formula	symmetry	system	theory	remark	work function [eV]
YbPd2Si	-	(010) thin film, t ≈ 10 Å, outermost Pd atoms replaced with Au	GAM	-	4.20
FeCo4Ge	-	(100) thin film, roughly 15 angstroms thick, using the ordered phase's crystallographic axes, outermost cobalt atoms replaced by platinum	HISS	doubtful	4.76
YRu2GeSi	-	(100) thin film, film thickness ~8 Å	HSE06	doubtful: this k-mesh is coarse for a metal	4.41
La3Pt3P2	Cmcm	(110) slab, 7.8 Å slab	PBEsol	-	3.82
Au3In5Sb	Imm2	(010) slab, 7.0 Å slab	WC	-	4.13
LaYPdCu	F-43m	(110) slab, 5.0 Å slab	PBEsol	-	2.72
Pd4SiP	I41/amd	(110) slab, 4.0 Å slab	optB88-vdW	-	5.01
Ru3PtNi2	Pmma	(100) slab, 7.4 Å slab	PBEsol	-	5.20
TaW3	Immm	(010) slab, 9.0 Å slab	HISS	-	4.91
HfTi2Se	Cmcm	(010) surface, 14.6 Å film	HISS	-	3.54
CuIn	-	(10-10) thin film, t ≈ 11 Å, outermost In atoms replaced with Au	r2SCAN	-	4.64
Mg3RhCu2	P-3m1	(10-10) slab, 7.6 Å slab	PBEsol	-	3.74
TaPd5Al4	P4/mmm	(110) surface, 8.4 Å film	PBEsol	-	4.72
Zr2Co3Al	P63/mmc	(10-10) slab, 4.4 Å slab	HSE03	doubtful	3.37
Sc2SbBi	Pbcm	(100) slab, 8.3 Å slab	r2SCAN+SOC	-	4.33
LaScTiIr2	I-4m2	(100) surface, 8.5 Å film	TM	-	3.33